Simulation summary

Task: estimate the PBEsol ΔSCF on r2SCAN+rVV10 geometries result for a surface Cu atom (bonded to 8 Cu, and to Cl and W of the adsorbate; 0.1 Å above the adsorbate-free surface's top heavy atom; one of 2 alike) beside the adsorbed product of the step WCl5 → WCl4* + Cl* on bare Cu(100) (coverage 0.99 per nm²) (remark: its lab check passed, but had no case like this; may be in another magnetic state; the product may have lower forms).
Answer: core-level Cu 2p3/2 binding energy (from the Fermi level, calibrated to one measured line) 932.43 eV and core-level Cu 2p3/2 binding-energy shift (relative to the substrate's own line) -0.39 eV